According to PBE0-D3(BJ), the gas-phase reaction BCl3(PMe3) → BCl3 + PMe3 has a B-P bond length to the leaving ligand in the reactant of 1.958 Å, a total Wiberg-Mayer bond order to the dissociating ligand of 0.86, a relaxed bond stiffness (inverse compliance) of the bond being cleaved of 202 N/m, a q_Bader(leaving ligand) in the reactant of 0.33 e and an electronic dissociation energy to frozen fragments of 281 kJ mol⁻¹.